Crystal	System	Theory	Remark	Result
TiO₂ in the rutile structure with Al on 2 of the Ti sites and 1 O site left vacant in 8 formula units	Cm configuration, lowest in energy of those found, (110) film with in-plane lattice 50% of the way from unstrained to IrO₂-matched, axes in the ideal rutile setting, b ≥ a	DFT (PBEsol)	not checked against measurements	unit cell parameter a 4.500 Å; lattice constant b 4.500 Å; c-axis lattice constant 3.052 Å; volume per f.u. 30.89 Å^3; max. cell-angle deviation from 90° 1.6 deg
polar Pca2₁ phase of HfO₂ with 6.25 cat.% Nb and N on 3.12% of anion sites	fully relaxed, single Hf₃₀Nb₂O₆₂N₂ SQS	r2SCAN+rVV10	not checked against measurements	a lattice parameter 5.232 Å; b 5.009 Å; c-axis lattice parameter 5.043 Å